Calculated properties

compound; case; method; min. Co-Si interatomic distance, d_min [Å]; Bader partial charge on the Co solute [e]; segregation-induced normal expansion of the grain boundary, relative to the undecorated boundary [Å]
Co substituting for Ti at the (131) twin boundary in C54 TiSi2; 1.37 solute atoms per nm², with a the shortest axis and c the longest; r2SCAN; 2.35; -0.38; 0.01